DFT results

| Compound | Symmetry | System | Functional | Remark | Result | measured |
|---|---|---|---|---|---|---|
| Ga2MgS2Se2 | #1 | - | HSE06 | - | formation energy -1.0 eV/atom | - |
| Al2B2P3Sb | #8 | - | MACE-MPA-0+D3(BJ) (machine-learned potential) | - | volume 17 Å³/atom | - |
| Ni7Pd2 intermetallic | #162 | - | EAM (force field) | - | volume 12 Å³/atom | - |
| Ir2Co3PtAl2 intermetallic | #47 | -0.5% biaxial strain parallel to (001) | r2SCAN | - | lattice constant a 3.690 Å; lattice constant b 3.691 Å; lattice constant c 7.697 Å; density 12.83 g/cm³; mean distance to the nearest neighbour 2.604 Å; shortest distance from Ir to its first shell of neighbours 2.598 Å | - |
| Mg6Zn3HgS2Te8 | Cm | -2% biaxial strain in the (100) plane | HSE06 | - | lattice constant a 36.70 Å; lattice constant b 4.315 Å; lattice constant c 7.474 Å; density 4.576 g/cm³; mean distance to the nearest neighbour 2.628 Å; shortest distance from Mg to its first shell of neighbours 2.431 Å | - |
| TaMo2B2 (tantalum molybdenum boride) | #127 | +0.8% biaxial strain parallel to (001) | PET-OMat-S (machine-learned potential) | - | energy relative to the unstrained cell 2.359 meV/atom; mean in-plane stress, positive in tension 3.903 GPa | - |
| Pb3Nb2TiO9 | P-3m1 | on the lattice of Ba3Nb2TiO9 | r2SCAN | - | bulk modulus 158 GPa | - |
| Ca5MgSTe5 | #8 | -1.5% biaxial strain parallel to (100) | GW (G0W0 from r2SCAN) | - | computed band gap 3.1 eV | - |
| PS3Tl | #71 | - | rSCAN | - | median energy of the optical transitions 5.813 eV | - |
| WV3O8 (tungsten vanadium oxide) | #10 | - | HSE03 | - | net magnetic moment 0.3 μB/atom | - |
| Cu6Sn intermetallic | #166 | - | HSE06 | - | computed band gap 0.0 eV | - |
| ZrAgF6 (zirconium silver fluoride) | #225 | - | PBEsol | - | density of states within about 0.2 eV of the Fermi level 0.703 states/eV per atom | - |
| Mn3Fe3PtCo intermetallic | #99 | +1.5% biaxial strain parallel to (001) | PBEsol | doubtful | strain normal to the (001) plane -1.270 % | - |
| Ga3In2P4Sb | #8 | with the lattice vectors of In2Al3P4Sb | r2SCAN | - | hole mass (harmonic mean over directions) 0.166 m_e | - |
| TlAuCdS2 (thallium gold cadmium sulfide) | #13 | - | PBEsol | - | transverse speed of sound in a polycrystal 0.957 km/s; elastic Debye temperature 110.5 K | - |
| PbCd2ZnSe4 (lead cadmium zinc selenide) | #6 | - | r2SCAN | - | volume 29 Å³/atom | - |
| MgCu2-type Ni2Y | - | - | optPBE-vdW | without LO-TO splitting | highest zone-center phonon frequency 245 cm-1 | - |
| rhombohedral molybdenum disulfide | - | +6.75% shear deformation between [11-20] and [0001] | GFN1-xTB (tight binding) | doubtful: it relaxed to a cell whose proportions differ from the given one's by over 8% | mean electron effective mass 0.79 m_e | MoS2 (P63/mmc): electron mass = 0.85 m_e (approximate, electron-doped surface layer, density of order 1e13 cm-2, ARPES) |
| TaMn2B (tantalum manganese boride) | #63 | - | r2SCAN | - | volume 11 Å³/atom | - |
| BrCuINa | #156 | - | PBEsol | doubtful | hole mass (harmonic mean over directions) 0.554 m_e | - |
| Br10CsP2Rb3 | #25 | - | BEEF-vdW | - | computed band gap 2.3 eV | - |
| NbZnCd2In3 intermetallic | #12 | - | r2SCAN+rVV10 | - | computed band gap 0.0 eV | - |
| V3Se4 (vanadium selenide) | #2 | - | PBEsol | - | net magnetic moment 0.0 μB/atom | - |
| MgScBi intermetallic | #129 | - | LDA | doubtful: it includes the strain energy of another functional's geometry | formation energy -0.5 eV/atom | - |